First-principles data

Formula & Symmetry & Case & Theory & Remark & Result & experiment \\
\hline
TiHfO$_{4}$ & P$\bar{4}$2$_{1}$m & -2.4% equibiaxial strain in (110) & B3LYP & - & theoretical energy gap 4.18 eV & TiHfO4 (orthorhombic, Pbcn): optical gap = 3.42 eV (film, annealed, indirect allowed transition, XPS Hf:Ti 0.38:0.62, optical absorption) \\
Hf$_{2}$SrBaO$_{6}$ & R3m & - & DFT (PBEsol) & - & mean atomic volume 14.0 Å^3/atom & - \\
ZnFeLi$_{8}$Ge$_{3}$ & R3c & - & DFT (PBE) & - & unit-cell parameter a 7.465 Å; unit-cell edge length c 24.42 Å & - \\
monoclinic InSe & C2/m & at 0.5 GPa & PET-OMat-S+D3(BJ) (machine-learned potential) & - & lowest zone-center optical phonon frequency (negative if imaginary) 17.71 cm^-1 & - \\
Ga$_{2}$InScO$_{6}$ & P$\bar{3}$m1 & - & DFT (PBE) & without LO-TO splitting & maximum zone-center phonon frequency (no LO-TO splitting) 647 cm^-1 & - \\
CuP$_{2}$SbSe$_{6}$ & P$\bar{3}$1c & - & PBE+D3(BJ) & - & conduction-band effective mass 0.13 mₑ & - \\
NbW & Pm$\bar{3}$m & 16 GPa & DFT (PBEsol) & - & DOS within ~0.2 eV of E$_{F}$ 0.498 states/eV per atom; mean Fermi velocity ⟨v$_{F}$⟩ 9.438 10⁵ m/s & - \\
ZrS$_{2}$ & - & two-dimensional crystal, uniaxial strain of -1.5% parallel to the shortest primitive vector & WC & - & theoretical E$_{g}$ (direct) 1.457 eV & - \\
SiSn & Fm-3m & - & DFT (PBE) & - & unit-cell parameter a 5.653 Å; ρ$_{calc}$ 5.397 g/cm³; mean nearest-neighbor separation 2.827 Å; min. Si–1NN distance 2.827 Å; longest Si–X distance (X = first-shell neighbor) 2.827 Å & - \\
MoPtSe$_{2}$Te$_{2}$ & P3m1 & - & DFT-LDA & - & DOS within ~0.2 eV of E$_{F}$ 0.457 states/eV per atom & - \\
GaIn$_{3}$N$_{4}$ & Pm & - & DFT (PBEsol) & - & unit-cell parameter a 5.587 Å; b-axis length 3.439 Å; unit-cell edge length c 5.991 Å; ρ$_{calc}$ 6.782 g/cm³; mean nearest-neighbor separation 2.049 Å; β (conventional cell) 90.10 degrees & - \\
Ga$_{2}$AuAgO$_{4}$ & P$\bar{6}$m2 & - & MACE-MPA-0 (machine-learned potential) & - & polycrystalline shear modulus in the Voigt-Reuss-Hill approximation 52.06 GPa; Young's modulus (Voigt–Reuss–Hill average) 138.4 GPa; C$_{11}$ 199.0 GPa; C$_{12}$ 80.15 GPa; C$_{13}$ 81.68 GPa; C$_{33}$ 378.7 GPa & - \\
SiGe & R3 & - & Tersoff (force field) & - & C$_{44}$ 50.60 GPa & - \\
Zn$_{2}$Cd$_{2}$S$_{3}$Te & P3m1 & - & PBE+D3 & without LO-TO splitting & maximum zone-center phonon frequency (no LO-TO splitting) 335 cm^-1 & - \\
Au$_{3}$Fe$_{2}$C & P4$_{3}$32 & - & DFT (PBE) & - & mean atomic volume 14.4 Å^3/atom & - \\
Zn$_{2}$Hg$_{3}$Cd$_{3}$Se$_{8}$ & Cmm2 & - & DFT (PBEsol) & - & unit-cell parameter a 8.466 Å; b-axis length 8.467 Å; unit-cell edge length c 11.97 Å; ρ$_{calc}$ 6.587 g/cm³; mean nearest-neighbor separation 2.526 Å; min. Zn–1NN distance 2.457 Å & - \\